Simulation summary

Pb<sub>3</sub>Zr<sub>2</sub>TiO<sub>9</sub> in Amm2 / SevenNet-l3i5 (machine-learned potential) / atomic volume 14 A^3/atom
BaSrHfPbO<sub>6</sub> in Pmm2, on the lattice of BaSrHfTiO6 / PBE / mean nearest-neighbour (NN) spacing 2.190 Å / mean bond length between the Pb site and its 5 nearest neighbours 2.070 Å